Calculated properties

When half-Heusler HfRhAs (F4̄3m, no. 216) is calculated with HSE06 hybrid DFT, the calculated minimum direct band gap is 1.048 eV. We ran PET-MAD-S 1.6 (machine-learned potential) on Pb₂CdSn₂S₅ (R3̄m, no. 166) ((0001)-plane biaxial strain: -0.75%) and found that its volume is 24 Å³ per atom. When Hg₂AgAlTe₄ (I4̄2m, no. 121) is calculated with DFT (PBEsol) (remark: doubtful: the gap is so narrow that the bands may be crossed or inverted), the calculated bandgap is 0.1 eV. We ran DFT (PBEsol) on RbCdSbBr₃Cl₃ (P1, no. 1) and found that its shear sound speed (polycrystalline) is 1.116 km/s and its ΘD (elastic) is 114.5 K. We ran DFT (PBEsol) on BeHg2Zn2Se5 (I-4m2) (+2.4% uniaxial strain along [100]) and found that its volume is 24 Å³ per atom. We ran DFT (PBEsol) on AsTeF (P63mc) and found that its volume is 21 Å³ per atom. When Mn₂RhB₂ (Cmmm, no. 65) is calculated with PET-OMat-S (machine-learned potential), the isotropic shear modulus μ (Hill approximation) is 124.8 GPa, the aggregate Young's modulus Y (VRH) is 305.7 GPa, the Poisson's ratio (Voigt–Reuss–Hill average) is 0.225, the polycrystalline longitudinal sound velocity is 6.642 km/s, the shear sound speed (polycrystalline) is 3.958 km/s and the ΘD (elastic) is 610.1 K. We ran MS-PBEl on Fe₂Ga₃ (P3̄m1, no. 164) and found that its average DOS within approximately ±0.2 eV of the Fermi level is 0.428 states/eV per atom, its spin polarization P close to the Fermi level is -36.23 % and its maximum spin magnetic moment on a single atom is 2.227 μB. We ran DFT (PBEsol) on ordered Zr₀.₅Ti₀.₅Au₄ (P4/m, no. 83) (remark: doubtful) and found that its average DOS within approximately ±0.2 eV of the Fermi level is 0.521 states/eV per atom. We ran r²SCANh on Sr₄SbCl₅ (Immm, no. 71) and found that its calculated bandgap is 2.1 eV. When Pd₄Ag₃Au (R3̄m, no. 166) is calculated with DFT (PBEsol), the volume is 16 Å³ per atom. When ordered Cd₀.₂₅Hg₀.₇₅O (Pm3̄m, no. 221) is calculated with DFT-LDA, the average DOS within approximately ±0.4 eV of the Fermi level is 0.259 states/eV per atom and the highest Γ-point phonon frequency of the simulation cell is 367.0 1/cm. When PNO₂F₆ (C2/m, no. 12) (3 GPa) is calculated with rVV10, the minimum optical phonon frequency ω_min at the Γ point (imaginary modes negative) is 50.59 1/cm. We ran DFT-LDA on Cu2AuAsSe4 (I-42m) and found that its formation energy is 0.1 eV per atom. When HfZrMoGa (P4mm, no. 99) is calculated with r2SCAN meta-GGA, the density is 9.752 g cm⁻³, the average nearest-neighbor distance is 2.871 Å, the unit-cell edge length a is 3.422 Å, the unit-cell edge length c is 6.329 Å and the ⟨dNN⟩ (Ga site, 14-fold coordination) is 3.098 Å. We ran r2SCAN meta-GGA on copper(I) phosphate (P4̄3m, no. 215) and found that its average DOS within approximately ±0.2 eV of the Fermi level is 0.214 states/eV per atom.